DFT results

Sr2MgAg2 in C2/m; r²SCAN; Ag 4d orbital occupancy per atom: 9.9; DOS-weighted average of E − EF over occupied Ag 4d states: -5.10 eV
K2BaP2O7 in R32, No. 155; r²SCAN; effective mass of electrons: 0.54 m_0